compound & case & functional & energy difference ΔE with respect to the unstrained lattice [meV/atom] & direction-averaged in-plane stress σ$_{ip}$ (positive for tension) [GPa] \\
\hline
gallium mononitride & under biaxial strain of +2% in the (0001) plane, other dimensions fixed & PET-MAD-S 1.6 (machine-learned potential) & 12.67 & 8.599 \\